First-principles data

We ran r2SCAN+D3(BJ) on Hf2Se3Te (P3m1) (under uniaxial strain of -0.75% in the [1-100] direction) and found that its average lateral strain is 0.144 %.

We ran DFT-HSE06 on Mn2Sr2OTe2F2 (I4/mmm) (under uniaxial strain of -1% in the [110] direction) and found that its average lateral strain is 0.331 %.